CaPd5 (P6/mmm, No. 191) / DFT (r2SCAN) / permittivity at 633 nm (ε1): -11 / permittivity at 633 nm (ε2): 17